First-principles data

crystal, method, largest atomic spin magnetic moment [μ_B]
CdCr2Se4 spinel, PBE+U, 3.232